Computed values

Compound & System & Theory & Remark & Result \\
\hline
InGaZnO$_4$ with an amorphous structure & O atom (bonded to 1 In and 2 Zn; 3.52 Å from the defect) at interstitial H (charge -1; as a hydroxyl; nearest metals Zn at 2.2 Å, Zn at 2.3 Å, Ga at 2.4 Å, In at 2.7 Å and In at 3.0 Å) & r2SCAN & such values missed their lab check; a learned potential made the glass; it may ionize in a larger cell; metals trap two of the electrons, and in HSE06 such forms are almost never as stable as charge +1; includes a lasting rearrangement of the glass & ¹⁷O quadrupolar coupling constant C_Q 4.63 MHz; electric-field-gradient (EFG) asymmetry η 0.38 \\
In-Ga-Zn oxide (amorphous, 2:1:1 metal atomic ratio) & O atom (bonded to 2 In, 1 Ga and 1 Zn; 2.97 Å from the defect) at an O vacancy holding one H (charge -1; as H on metal; the missing O was bonded to 3 In and 1 Zn; nearest metals Ga at 1.6 Å, In at 1.7 Å, In at 2.4 Å, Zn at 3.0 Å and In at 3.6 Å) & LAK on r2SCAN geometries & such values missed their lab check; a learned potential made the glass; metals trap two of the electrons, and in HSE06 such forms are almost never as stable as charge +1; the sign means little, as η is near 1 & ¹⁷O quadrupolar coupling constant C_Q 1.68 MHz \\